Th diffusion along the Σ5 (001) twist grain boundary in fcc Ir; r²SCAN (remark: this method missed its lab check); segregation energy from its most stable site in bulk Ir (negative if bound) -3.64 eV